DFT results

- methylated amorphous SiO₂ with 2.8 × 10¹⁴ Si-CH₃/cm² and 1.4 × 10¹⁴ OH/cm² (SiOCH model), SiH4 adsorbed, slab cell with a surface area of 1.45 nm²: transition-state theory on HSE06-D3(BJ)//r²SCAN+rVV10 (remark: not checked against measurements; one patch of a glass that a learned potential made; the slab may have a lower form) Arrhenius activation energy of molecular desorption (250 °C) 0.28 eV, log10 of the rate constant of molecular desorption in s⁻¹ (150 °C) 10.5, log10 of the rate constant of molecular desorption in s⁻¹ (250 °C) 11.1, log10 of the rate constant of molecular desorption in s⁻¹ (350 °C) 11.6, log10 of the rate constant of molecular desorption in s⁻¹ (450 °C) 11.8
- amorphous Al₂O₃ surface bearing 7.2 OH groups per nm², ethanol adsorbed, slab cell with a surface area of 1.11 nm²: transition-state theory on rev-vdW-DF2//r²SCAN+rVV10 (remark: not checked against measurements; one patch of a glass that a learned potential made; the slab has a lower form) Arrhenius activation energy of molecular desorption (250 °C) 0.91 eV, log10 of the rate constant of molecular desorption in s⁻¹ (150 °C) 6.4, log10 of the rate constant of molecular desorption in s⁻¹ (250 °C) 8.5, log10 of the rate constant of molecular desorption in s⁻¹ (350 °C) 9.9, log10 of the rate constant of molecular desorption in s⁻¹ (450 °C) 10.8